{"compound": "bare θ-TaN(0001), ending in Ta", "system": "C atom (in C5HF6O2; bonded to O and 2 C, and to Ta of the surface; one of 2 alike) of reacted hexafluoroacetylacetone (enol) (split into C5HF6O2 (on Ta) and H (on Ta)), surface concentration Γ = 1.12 nm⁻²", "method": "r2SCAN on r2SCAN+rVV10 geometries", "remark": "the surface is metastable, as it has a lower form; other products may be lower", "Bader charge of C (ground state) [e]": 0.19, "Bader charge of C (with the core hole, counting its charge) [e]": -0.64, "adsorbate's gain of Bader electrons with the core hole (which overstates the charge transfer)": 0.77}
{"compound": "initially adsorbate-free Al(110) slab with Br added at an areal density of 6.7 nm⁻²", "system": "recoil ejection of Al from the surface, surface-normal outward recoil, Al with 7 Al-Al / 2 Al-Br bonds to the surface, 2.24 Å below the topmost atom, lateral cell 0.90 nm², 0 K", "method": "r2SCAN+rVV10 on r2SCAN geometries", "remark": "the same calculation in r2SCAN missed its lab check on differences between elements' cohesive energies", "frozen-atom removal energy (to take neutral Al far away with every atom frozen) [eV]": 4.34}